First-principles data

## Sc3Pd2 in R-3, neutral Sc vacancy (5-fold site), 30-atom cell, Sc-rich
r²SCAN results
energy of formation: 2.4 eV